Calculations on a sheet of AlB3N4 with r2SCAN+D4 (remark: doubtful: it includes the strain energy of another functional's geometry) yield a ΔE_mix vs. isostructural 2D BN and 2D AlN of 272.6 meV per atom.
With DFT-PBEsol, we obtain for a 2D sheet of Al3BN4 (remark: doubtful: the cell and its end members may not have kept one structure) a ΔE_mix vs. isostructural 2D BN and 2D AlN of 191.4 meV per atom.
Calculations on a 2D sheet of AlBN2 with DFT-PBEsol (remark: doubtful: the cell and its end members may not have kept one structure) yield a ΔE_mix vs. isostructural 2D BN and 2D AlN of 284.4 meV per atom.
Calculations on a sheet of Al2BN3 with SevenNet-l3i5 (machine-learned potential) (remark: doubtful: the cell and its end members may not have kept one structure) yield a ΔE_mix vs. isostructural 2D BN and 2D AlN of 75.69 meV per atom.